DFT results

* VS (space group P63/mmc), bands: r2scan, kelvin: 600: r²SCAN+DMFT on the frontier bands at 600 K, paramagnetic paramagnetic-state persistent on-site moment (one Cartesian component) from dynamical mean-field theory on the frontier bands 2.8 μB